According to DFT-r2SCAN, the (101̄) surface plane of monoclinic NaSbP₂S₆ (P2₁) has a surface formation energy of 0.1 J/m².

According to DFT-r2SCAN, the (150) surface plane of orthorhombic Lu₃SnSe₂ (Immm) has a surface formation energy of 0.7 J/m².

According to r2SCAN+U, the (010) surface of FeVO4 (P-1) has a surface formation energy of 0.7 J/m².

At the DFT-r2SCAN level, the (101) surface of Fe2Rh (I4/mmm) shows a surface formation energy of 2.5 J/m².

According to DFT-r2SCAN, the (101̄4) surface plane of trigonal Cu₁₅Zn₈GeS₂₄ (P3m1) has a surface formation energy of 0.6 J/m².

According to r2SCAN+rVV10, the (100) surface plane of tetragonal Sc₄HO₂ (P4̄2m) has a surface formation energy of 1.1 J/m².

At the r2SCAN+rVV10 level, the (211) surface plane of tetragonal NaAlTe₂ (I4̄2d) shows a surface formation energy of 0.5 J/m².

According to DFT-r2SCAN, the (201) surface plane of orthorhombic VB₄ (Pnnm) has a surface formation energy of 2.8 J/m².

At the DFT-r2SCAN level, the (0001) surface plane of hexagonal BaC₆F (P6₃/mmc) shows a surface formation energy of 0.3 J/m².

According to DFT-r2SCAN, the (210) surface plane of cubic CsLiMoO₄ has a surface formation energy of 0.4 J/m².

According to DFT-r2SCAN, the (10-10) surface of PdTl (P63/mmc) has a surface formation energy of 0.7 J/m².

At the DFT-r2SCAN level, the (100) surface plane of monoclinic FeCr₂Te₄ (C2/m) shows a surface formation energy of 0.4 J/m².

At the r2SCAN+rVV10 level, the (001) surface plane of monoclinic NbO₂ (P2₁/c) shows a surface formation energy of 1.3 J/m².

At the r2SCAN+rVV10 level, the (100) surface plane of triclinic (C₂H₆)(CH₄)(HCl)₂(PCl₂F) (P1) shows a surface formation energy of 0.1 J/m².

At the DFT-r2SCAN level, the (110) surface plane of monoclinic CuAgP₄ (Pc) (remark: may be polar) shows a surface formation energy of 0.7 J/m².

At the DFT-r2SCAN level, the (100) surface plane of orthorhombic MgZnO₂ (Pna2₁) shows a surface formation energy of 1.3 J/m².

At the DFT-r2SCAN level, the (101̄) surface plane of monoclinic TaPdPt₂ (P2₁/m) shows a surface formation energy of 2.1 J/m².

According to r2SCAN+rVV10, the (113) surface plane of orthorhombic Li₂Sr₃Ge₃ (Cmcm) (remark: perhaps lowered by a distortion) has a surface formation energy of 0.8 J/m².

At the DFT-r2SCAN level, the (112̄0) surface plane of trigonal TlTbF₄ (P3m1) shows a surface formation energy of 0.4 J/m².

At the DFT-r2SCAN level, the (111) surface plane of tetragonal Ag₂ZnGeS₄ (P4̄2m) shows a surface formation energy of 0.5 J/m².

According to r2SCAN+rVV10, the (100) surface plane of orthorhombic Bi₂O₃ (Iba2) has a surface formation energy of 0.4 J/m².

According to r2SCAN+rVV10, the (0001) surface of RePt2 (P-3m1) has a surface formation energy of 2.1 J/m².

At the DFT-r2SCAN level, the (121) surface plane of tetragonal Mg₂SiTe₄ (I4̄) shows a surface formation energy of 0.4 J/m².

According to r2SCAN+rVV10, the (101) surface plane of tetragonal InAlTe₂ (I4̄2d) has a surface formation energy of 0.3 J/m².